Simulation summary

r²SCANh predicts that O24Pb8WZr7 (space group Pm-3m, no. 221) has a net moment of 0.05 μB per atom. r²SCAN gives LaPtAl4 (space group Cmcm) a bulk modulus of 91 GPa. r²SCAN predicts that the hexagonal OZr (10-11) surface (remark: on (10−11), next to Zr) has a barrier to splitting adsorbed NH3 in r2SCAN of 0.65 eV, an energy of NH3's fragments side by side in r2SCAN of -2.72 eV and a transition-state energy for splitting NH3 in r2SCAN of -0.602 eV. learned potential, on a structure that it relaxed and DFT didn't predicts that the GeNi4V (13-1) surface (space group C2/m, no. 12) (slab: large) has an adsorption energy of S by a learned potential, on a structure that it relaxed and DFT didn't of -2.22 eV. r²SCAN+rVV10 gives InLi5Se4 (space group Pmmn, no. 59) an energy of formation of -1.23 eV per atom. r²SCAN+rVV10 gives As4Si3 (space group I-42m, no. 121) a shear modulus of 45 GPa and a Young's modulus of 109 GPa. r²SCAN+rVV10, against HSE06's band edges gives Zn_i in AgCu3In4Te8 (space group P1, no. 1) a defect's donor level, below the conduction-band bottom of 0.35 eV and a defect's deepest level, from the nearer band edge of 0.49 eV. r²SCAN gives Ca3MoO6 (space group P21/c, no. 14) an electronic permittivity of 4.40, a lowest optical vibration at Γ of 85 cm⁻¹ and a highest vibration at Γ, with the longitudinal shift of 780 cm⁻¹. r²SCAN gives the Hf4N5Nb (001) surface (space group I4/m, no. 87) a surface energy of 1.58 J/m². r²SCAN+rVV10 gives HgLi2SnTe4 (space group I-42m, no. 121) an energy of formation of -0.55 eV per atom. r²SCAN predicts that AlGe15O56Sc16 (space group R-3m, no. 166) has an energy of formation of -2.79 eV per atom. r²SCAN predicts that a dilute S impurity in rock-salt CTi has a heat of solution of S on C's site of -1.48 eV, a heat of solution of S on C's site at saturation of 1.25 eV and a change of volume by one atom of S on C's site of 9.4 Å³. HSE06 predicts that As4GeSe7 (space group P-3m1, no. 164) has a calculated least direct gap of 0.55 eV and a calculated band gap with spin-orbit coupling of 0.47 eV. learned potential, on a structure that it relaxed and DFT didn't predicts that the GeIrV6 (100) surface (space group Pm-3, no. 200) (slab: large) has an adsorption energy of CO by a learned potential, on a structure that it relaxed and DFT didn't of -1.93 eV. r²SCAN predicts that Ni4SiZn3 (space group Im-3m, no. 229) has a bulk modulus of 185 GPa. HSE06 gives CsGdHgTe3 (space group Cmcm) a calculated least direct gap of 1.74 eV. r²SCAN+U predicts that BiMgVO5 (space group P21/c) has a bulk modulus of 79 GPa. r²SCAN+rVV10 gives the CaCs2F4 (001) surface (space group I4/mmm, no. 139) a surface energy of 0.24 J/m². r²SCAN gives the Rh2Si2Th (104) surface (space group I4/mmm, no. 139) a surface energy of 1.67 J/m². r²SCAN gives the Ir3Th (111) surface (space group Pm-3m, no. 221) a surface energy of 1.93 J/m². r²SCAN+rVV10 predicts that LuCoGa (space group Pnma) has a shear modulus of 50 GPa and a Young's modulus of 127 GPa. r²SCAN gives the HfMo2 (10-10) surface (space group P63/mmc, no. 194) (remark: on the Hf2Mo3 side of (10−10), next to Hf and Mo) an energy of H2O's fragments side by side in r2SCAN of -3.50 eV. RPBE predicts that the Al2Zn (0001) surface (space group P-3m1, no. 164) (remark: on the Al side of (0001), next to Al) has a transition-state energy for splitting CO2 in RPBE of 0.64 eV and an energy of CO2's fragments side by side in RPBE of -0.96 eV. r²SCAN predicts that AsO6Y3 (space group R-3, no. 148) has a shear modulus of 59 GPa and a Young's modulus of 156 GPa.